First-principles data

crystal	case	method	remark	sum of Hirshfeld charges on the atoms of the first reactant [e]	summed atomic spin populations Σρ_spin of the reactant 1 fragment
post-reactive complex in the gas-phase reaction of Rh(CH$_3$O)F$_5$ with CH$_3$OH to give Rh(CH$_3$O)$_2$F$_4$ and HF	multiplicity: doublet	ωB97X-D3(BJ)	spin-contaminated	-0.39	1.95